Computed values

## CO on a ScSi(010) surface terminated by both Sc and Si atoms (indexed with c < a < b)
optB88-vdW//rev-vdW-DF2 results
remark: the same calculation in rev-vdW-DF2 missed its lab check on binding energies; the program warned about an electronic state
harmonic Gibbs free energy of adsorption at 10 Pa and 200 °C: -0.51 eV
harmonic Gibbs free energy of adsorption at 10 Pa and 300 °C: -0.27 eV
harmonic Gibbs free energy of adsorption at 10 Pa and 400 °C: -0.03 eV

## cyclo[CH(SiI3)CHCHCHCH] in the adsorbed state on the silicon-terminated (10-11) facet of the hexagonal polymorph of MoSi2
r²SCAN+rVV10//rev-vdW-DF2 results
remark: the same calculation in rev-vdW-DF2 missed its lab check on binding energies
harmonic Gibbs free energy of adsorption at 10 Pa and 200 °C: -0.19 eV
harmonic Gibbs free energy of adsorption at 10 Pa and 300 °C: 0.13 eV
harmonic Gibbs free energy of adsorption at 10 Pa and 400 °C: 0.45 eV

## SiFI3/RhSi(011) (MnP-type, Si-terminated, axes b < a < c)
optB88-vdW//rev-vdW-DF2 results
remark: the same calculation in rev-vdW-DF2 missed its lab check on binding energies; some starts fell apart, so it may be short-lived
harmonic Gibbs free energy of adsorption at 10 Pa and 200 °C: 0.36 eV
harmonic Gibbs free energy of adsorption at 10 Pa and 300 °C: 0.62 eV
harmonic Gibbs free energy of adsorption at 10 Pa and 400 °C: 0.88 eV

## HCHO on the Si/Ti-terminated C54 TiSi2(131) surface (a < b < c setting)
RPBE//rev-vdW-DF2 results
remark: the same calculation in rev-vdW-DF2 missed its lab check on binding energies
harmonic Gibbs free energy of adsorption at 10 Pa and 200 °C: -0.34 eV
harmonic Gibbs free energy of adsorption at 10 Pa and 300 °C: -0.08 eV
harmonic Gibbs free energy of adsorption at 10 Pa and 400 °C: 0.18 eV

## SiH4 on Si-terminated NbSi2(10-12)
optB88-vdW//rev-vdW-DF2 results
remark: the same calculation in rev-vdW-DF2 missed its lab check on binding energies; some starts fell apart, so it may be short-lived
harmonic Gibbs free energy of adsorption at 10 Pa and 200 °C: 0.46 eV
harmonic Gibbs free energy of adsorption at 10 Pa and 300 °C: 0.70 eV
harmonic Gibbs free energy of adsorption at 10 Pa and 400 °C: 0.94 eV

## AlH2(N(CH3)2) on CoAl(110) terminated by both Al and Co
RPBE//rev-vdW-DF2 results
remark: the same calculation in rev-vdW-DF2 missed its lab check on binding energies
harmonic Gibbs free energy of adsorption at 10 Pa and 200 °C: -1.65 eV
harmonic Gibbs free energy of adsorption at 10 Pa and 300 °C: -1.41 eV
harmonic Gibbs free energy of adsorption at 10 Pa and 400 °C: -1.17 eV

## SiH2F2/Mo(111) adsorption system
rev-vdW-DF2 results
remark: this method missed its lab check on binding energies; some starts fell apart, so it may be short-lived
harmonic Gibbs free energy of adsorption at 10 Pa and 200 °C: -0.28 eV
harmonic Gibbs free energy of adsorption at 10 Pa and 300 °C: -0.04 eV
harmonic Gibbs free energy of adsorption at 10 Pa and 400 °C: 0.21 eV

## TiI4 adsorbed on the Si/Ti termination of Ti5Si3(0001)
rev-vdW-DF2 results
remark: this method missed its lab check on binding energies; the program warned about an electronic state; some starts fell apart, so it may be short-lived
harmonic Gibbs free energy of adsorption at 10 Pa and 200 °C: -2.23 eV
harmonic Gibbs free energy of adsorption at 10 Pa and 300 °C: -1.95 eV
harmonic Gibbs free energy of adsorption at 10 Pa and 400 °C: -1.68 eV

## CpH adsorbed on Si-terminated HfSi(210) (axes b < c < a)
r²SCAN+rVV10//rev-vdW-DF2 results
remark: the same calculation in rev-vdW-DF2 missed its lab check on binding energies
harmonic Gibbs free energy of adsorption at 10 Pa and 200 °C: 0.11 eV
harmonic Gibbs free energy of adsorption at 10 Pa and 300 °C: 0.38 eV
harmonic Gibbs free energy of adsorption at 10 Pa and 400 °C: 0.65 eV

## CF2O/W(110) adsorption system
rev-vdW-DF2 results
remark: this method missed its lab check on binding energies; some starts fell apart, so it may be short-lived
harmonic Gibbs free energy of adsorption at 10 Pa and 200 °C: -0.10 eV
harmonic Gibbs free energy of adsorption at 10 Pa and 300 °C: 0.15 eV
harmonic Gibbs free energy of adsorption at 10 Pa and 400 °C: 0.40 eV

## Ir(MeCp)(cod) adsorbed on Ir(111), cod: 1,5-cyclooctadiene
rev-vdW-DF2 results
remark: this method missed its lab check on binding energies
harmonic Gibbs free energy of adsorption at 10 Pa and 200 °C: 0.04 eV
harmonic Gibbs free energy of adsorption at 10 Pa and 300 °C: 0.33 eV
harmonic Gibbs free energy of adsorption at 10 Pa and 400 °C: 0.62 eV

## SiH2(CH3)2 adsorbed on Ni(111)
optB88-vdW//rev-vdW-DF2 results
remark: the same calculation in rev-vdW-DF2 missed its lab check on binding energies; some starts fell apart, so it may be short-lived
harmonic Gibbs free energy of adsorption at 10 Pa and 200 °C: 0.66 eV
harmonic Gibbs free energy of adsorption at 10 Pa and 300 °C: 0.87 eV
harmonic Gibbs free energy of adsorption at 10 Pa and 400 °C: 1.08 eV